Within GAM, a CsCu2Cl2I(100) slab in P2_1/m (7.1 Å thick) (remark: doubtful: it includes the strain energy of another functional's geometry) is found to have a surface formation energy of 0.14 J/m^2.
Within GGA-PBEsol, a RuRhCoAl3(11-20) slab in P3m1 (8.3 Å thick) is found to have a surface formation energy of 2.52 J/m^2.
The (100) surface of ScPd2In7 in I4/mmm (6.8 Å film) was studied in BEEF-vdW (remark: doubtful: it includes the strain energy of another functional's geometry), where its surface formation energy equals 0.68 J/m^2.
Within PBEsol+D3(BJ), a GaAl2As3(010) slab in Pmn2_1 (12.1 Å thick) (remark: doubtful: it includes the strain energy of another functional's geometry) is found to have a surface formation energy of 1.06 J/m^2.
a CoSn4(010) slab in Ccce (17.2 Å thick) was studied in HSE06 (remark: doubtful: it includes the strain energy of another functional's geometry), where its surface formation energy equals 0.60 J/m^2.
Within WC, a Pd6Cu2Ge(10-10) slab in P-62m (6.3 Å thick) (remark: doubtful: it includes the strain energy of another functional's geometry) is found to have a surface formation energy of 1.78 J/m^2.
a Sc4AsTe3(100) slab in I4/mmm (11.4 Å thick) was studied in LDA (remark: doubtful: it includes the strain energy of another functional's geometry), where its surface formation energy equals 0.59 J/m^2.
Within PET-MAD-S 1.6 (machine-learned potential), a Pt2CuGa(100) slab in I4/mmm (7.9 Å thick) is found to have a surface formation energy of 1.85 J/m^2.
Within SevenNet-0 (machine-learned potential), a WVO4(010) slab in Pmn2_1 (9.4 Å thick) is found to have a surface formation energy of 1.15 J/m^2.
Within GGA-PBEsol, a CoSe2(001) slab in Fd-3m (11.9 Å thick) is found to have a surface formation energy of 0.47 J/m^2.
a TiAg2Cu3Al4(010) slab in Cm (8.3 Å thick) was studied in optPBE-vdW (remark: doubtful: it includes the strain energy of another functional's geometry), where its surface formation energy equals 1.04 J/m^2.
The (100) surface of MgHg2Zn2Te5 in I-4m2 (4.5 Å film) was studied in PBEsol+D3 (remark: doubtful: it includes the strain energy of another functional's geometry), where its surface formation energy equals 0.40 J/m^2.
Within GGA-PBEsol, a Rh2ZnIn5(001) slab in P4_2/m (7.1 Å thick) is found to have a surface formation energy of 1.31 J/m^2.
an ordered ZnSe0.5Te0.5(010) slab in Cm (4.1 Å thick) was studied in HISS (remark: doubtful: it includes the strain energy of another functional's geometry), where its surface formation energy equals 0.26 J/m^2.
an ordered GaAs0.6Sb0.4(100) slab in I-4m2 (8.3 Å thick) was studied in r2SCAN+rVV10+SOC (remark: doubtful: it includes the strain energy of another functional's geometry), where its surface formation energy equals 0.73 J/m^2.
a Li6NCl3(11-20) slab in P-3m1 (5.4 Å thick) was studied in r²SCAN, where its surface formation energy equals 0.49 J/m^2.